1. Ti3V2N4 [C2/m], at 16 GPa: r2SCAN+rVV10 average DOS within approximately ±0.2 eV of the Fermi level 0.247 states/eV per atom
2. U2N2Se [No. 164]: r2SCAN-L calculated energy gap 0.00 eV
3. AgSeO2F [No. 11]: vdW-DF-cx atomic volume 15.6 Å3/atom
4. ordered HgS0.2Te0.8 [No. 44], (010)-plane biaxial strain: +2%: GAM E_strain 4.160 meV/atom, average in-plane stress (tensile positive) 0.965 GPa
5. PtNi7 [No. 65], (001)-plane biaxial strain: +2.4%: TM net spin moment 0.64 μB per atom
6. RbAlP [No. 12], uniaxial strain ε = +1.6% along [010]: DFT-r2SCAN atomic volume 26.1 Å3/atom
7. FeSi-type PtAl, uniaxial strain ε = -1.6% along [001]: TASK average DOS within approximately ±0.2 eV of the Fermi level 0.165 states/eV per atom
8. TiNi6Si [P4/mmm]: DFT-PBEsol (remark: without LO-TO splitting) highest optical phonon frequency at Γ 321 cm⁻¹